Simulation summary

- Ag2MgGeSe4(1 0 0) slab (I-4, no. 82), 11.9 Å film: HSE06 VBM depth below vacuum 6.61 eV
- SnGe4Te5(0 1 0) slab (Cm, no. 8), 4.2 Å film: r2SCAN+rVV10 VBM depth below vacuum 4.45 eV